Crystal & System & Theory & Remark & Lower end of the band's harmonic frequency range [cm-1] & Harmonic frequency ω of the band's highest-frequency mode [cm-1] \\
\hline
(101)-oriented alpha-cristobalite SiO$_{2}$ with 4.9 Q3 Si-OH surface sites per nm² & band of the antisymmetric C-H stretch of CH3 bonded to N (the highest in wavenumber of 3 such; 3 modes per cell) at the reacting site after the step Hf-O-H* + SiH(NMe2)3 → Hf-O-SiH(NMe2)2* + HNMe2 (earlier: HfCl4 binds at O-H and loses Cl as HCl, then H2O replaces the grafted group's Cl with OH, releasing HCl (three times)), 1.6 nm² supercell & r²SCAN+rVV10 & such values missed their lab check in r2SCAN+rVV10; the product may have lower forms & 3106 & 3134 \\